{"formula": "bare Mo(110)", "case": "Mo atom (in F4Mo; bonded to 4 F, and to Mo of the surface) of reacted MoF6 (split into F4Mo (on Mo) and 2 × F (on Mo)), coverage 0.89 per nm²", "xc": "r2SCAN+rVV10", "remark": "other products may be lower", "shortest bond length Mo-F [Å]": 1.87, "longest bond length Mo-F [Å]": 2.01, "bond length Mo-Mo (to the surface) [Å]": 2.46, "height above the adsorbate-free surface's top heavy atom [Å]": 2.1}
{"formula": "amorphous Al2O3 with 7.2 OH per nm²", "case": "Mo atom (in F5Mo; bonded to 5 F, and to O of the surface) of reacted MoF6 (split into F5MoO (with O from the slab, with no bond to the surface) and F (on Al)), coverage 0.90 per nm²", "xc": "r2SCAN+rVV10", "remark": "one small patch, and a learned potential made the glass; the surface is metastable, as it has a lower form; includes a rearrangement of the slab; other products may be lower", "shortest bond length Mo-F [Å]": 1.84, "longest bond length Mo-F [Å]": 2.11, "bond length Mo-O (to the surface) [Å]": 1.66, "height above the adsorbate-free surface's top heavy atom [Å]": 1.2}
{"formula": "amorphous Si3N4 with NH2 and NH surface densities of 4.3 and 4.3 nm⁻², respectively", "case": "Mo atom (in F5Mo; bonded to 5 F, and to N of the surface) of reacted MoF6 (split into F5Mo (on N) and F (on Si)), coverage 0.86 per nm²", "xc": "r2SCAN+rVV10", "remark": "one small patch, and a learned potential made the glass; the surface is metastable, as it has a lower form; other products may be lower", "shortest bond length Mo-F [Å]": 1.85, "longest bond length Mo-F [Å]": 1.93, "bond length Mo-N (to the surface) [Å]": 1.77, "height above the adsorbate-free surface's top heavy atom [Å]": 0.5}
{"formula": "bare Co(0001)", "case": "Mo atom (in F5Mo; bonded to 5 F, and to Co of the surface) of the adsorbed product of the step MoF6 → MoF5* + F*, coverage 1.19 per nm²", "xc": "r2SCAN+rVV10", "remark": "the product may have lower forms", "shortest bond length Mo-F [Å]": 1.86, "longest bond length Mo-F [Å]": 2.12, "bond length Mo-Co (to the surface) [Å]": 2.39, "height above the adsorbate-free surface's top heavy atom [Å]": 2.1}
{"formula": "Ir(111)-(2×2)-O (θ = 1/4, fcc sites)", "case": "Mo atom (bonded to 6 F, and to O of the surface) of intact adsorbed MoF6, coverage 0.98 per nm²", "xc": "r2SCAN+rVV10", "remark": "partly dissociated, with a bond stretched by over 18%; a bond of the surface opens", "shortest bond length Mo-F [Å]": 1.84, "longest bond length Mo-F [Å]": 2.25, "bond length Mo-O (to the surface) [Å]": 1.77, "height above the adsorbate-free surface's top heavy atom [Å]": 2.2}
{"formula": "Ru(0001) slab with an ordered (2×2) overlayer of O adatoms in threefold hcp positions (¼ monolayer)", "case": "Mo atom (bonded to 6 F, and to O of the surface) of intact adsorbed MoF6, coverage 0.99 per nm²", "xc": "r2SCAN+rVV10", "remark": "partly dissociated, with a bond stretched by over 18%", "shortest bond length Mo-F [Å]": 1.83, "longest bond length Mo-F [Å]": 2.18, "bond length Mo-O (to the surface) [Å]": 2.12, "height above the adsorbate-free surface's top heavy atom [Å]": 1.5}